When TlBiSnTe3 [P21/m] is calculated with r2SCAN+rVV10, the electrons per atom (filled shells, Tl 6s) is 1.9, the band centre from the valence band top (filled shells, Tl 6s) is -5.58 eV, the electrons per atom (filled shells, Tl 6p) is 1.1, the electrons per atom (filled shells, Bi 6s) is 2.0, the band centre from the valence band top (filled shells, Bi 6s) is -11.05 eV and the electrons per atom (filled shells, Bi 6p) is 2.6.